DFT results

Task: estimate the r2SCAN result for ordered Sr0.5Ca0.5GaN in P4mm.
Answer: Ca NQCC (absolute value) 2.40 MHz and highest NQR transition frequency for Ca 0.514 MHz

Q: What does r²SCAN+U give for CaMn2O4 in Fddd?
A: The Mn NQCC (absolute value) is 36.6 MHz, the highest NQR transition frequency for Mn is 9.79 MHz, the EFG tensor eigenvalue V_zz for O is -4.51 ×10²¹ V/m², the oxygen electric field gradient (EFG) asymmetry parameter is 0.46, the O NQCC (absolute value) is 2.79 MHz and the highest NQR transition frequency for O is 0.806 MHz.

Q: What does r²SCAN+U give for FrNiNbO2F4 in C2?
A: The Nb NQCC (absolute value) is 106 MHz and the highest NQR transition frequency for Nb is 16.9 MHz.

Q: What does r2SCAN give for Rb3B6O10Br in R3m?
A: The Br NQCC (absolute value) is 7.71 MHz and the highest NQR transition frequency for Br is 3.86 MHz.

Task: estimate the r2SCAN result for LaIr3Pd2 in P6/mmm.
Answer: Pd NQCC (absolute value) 127 MHz and highest NQR transition frequency for Pd 38.1 MHz

Task: estimate the r²SCAN+U result for Na2CeCoF8 in P2/m.
Answer: Co NQCC (absolute value) 47.5 MHz and highest NQR transition frequency for Co 9.57 MHz

Q: What does r²SCAN+rVV10 give for Bi2MoO4(TeO3)2 in C2/c?
A: The Mo NQCC (absolute value) is 5.36 MHz, the highest NQR transition frequency for Mo is 1.50 MHz, the EFG tensor eigenvalue V_zz for Te is -49.4 ×10²¹ V/m² and the tellurium electric field gradient (EFG) asymmetry parameter is 0.08.

Task: estimate the r²SCAN+U+rVV10 result for KMgFe2Cl8 in C2/m.
Answer: Mg NQCC (absolute value) 2.07 MHz, highest NQR transition frequency for Mg 0.621 MHz, EFG tensor eigenvalue V_zz for Fe -7.36 ×10²¹ V/m² and iron electric field gradient (EFG) asymmetry parameter 0.40

Q: What does r²SCAN+rVV10 give for Tl3Bi2CrSe6 in C2/m?
A: The Cr NQCC (absolute value) is 4.35 MHz and the highest NQR transition frequency for Cr is 2.18 MHz.

Q: What does r2SCAN give for YRhPdSi2 in I-4m2?
A: The Pd NQCC (absolute value) is 25.4 MHz, the highest NQR transition frequency for Pd is 7.61 MHz, the EFG tensor eigenvalue V_zz for Si is -0.84 ×10²¹ V/m² and the silicon electric field gradient (EFG) asymmetry parameter is 0.46.

Task: estimate the r2SCAN result for CaRhCuGe2 in I-4m2.
Answer: Ge NQCC (absolute value) 27.6 MHz and highest NQR transition frequency for Ge 4.21 MHz

Task: estimate the r²SCAN+U+rVV10 result for Na2InVBr6 in P1.
Answer: V NQCC (absolute value) 8.06 MHz and highest NQR transition frequency for V 1.68 MHz